formula, space group, method, DOS(EF) [per eV per atom]
ScIrSb, Pnma, DFT (r2SCAN), 0.42
MgIr2O6, P42/mnm, DFT (r2SCAN), 0.22
CaLaGa4, Immm, DFT (r2SCAN), 0.40
LaNiIn, C2/m, DFT (r2SCAN), 0.53
PtAu4, Cmmm, DFT (r2SCAN), 0.34
Sr2Sn2N, P21/m, r²SCAN+rVV10, 0.31
Pd12Cu6Te, R-3, DFT (r2SCAN), 0.68
Ag4AuAl, Cmmm, DFT (r2SCAN), 0.27
CuAuGa, I4mm, DFT (r2SCAN), 0.26
YGa2Sn2, Cmcm, DFT (r2SCAN), 0.39
Co5NiPt6, Immm, DFT (r2SCAN), 0.74
Ag3Te2, P4mm, r²SCAN+rVV10, 0.43
Hf6PdSb2, P-62m, DFT (r2SCAN), 0.51
Ag2MgTeS4, Imma, DFT (r2SCAN), 0.057
Ca2Ag2Ga, C2/m, DFT (r2SCAN), 0.58
K2PuZrTe4, P2/m, r²SCAN+rVV10, 0.47
SrAcPt2, Amm2, DFT (r2SCAN), 0.46
Pt2NiIn, I4/mmm, DFT (r2SCAN), 0.54
La2CoSb4, P-4m2, r²SCAN+rVV10, 0.40
ScPt2Ga, P63/mmc, DFT (r2SCAN), 0.59
Ir2AuZn8, Cmmm, DFT (r2SCAN), 0.33
Mg8IrBi2, C2/m, DFT (r2SCAN), 0.33
Tl3CoBr6, Cmc21, r²SCAN+U+rVV10, 0.59
LaMgCu, Pmma, DFT (r2SCAN), 0.90
La2AlGe3, Imm2, DFT (r2SCAN), 0.40
ScPd2Sb, Fm-3m, DFT (r2SCAN), 0.32
Bi14WO24, I4/m, DFT (r2SCAN), 0.21
CuAgGa, P4/nmm, DFT (r2SCAN), 0.23
CrRh4AgGa2, P4/mmm, DFT (r2SCAN), 0.33
MoSi2-type Ti2Zn, -, DFT (r2SCAN), 0.90
Sc4PdAgGa2, R-3m, DFT (r2SCAN), 0.51
Ta3Nb3Sn2, Pmm2, DFT (r2SCAN), 1.13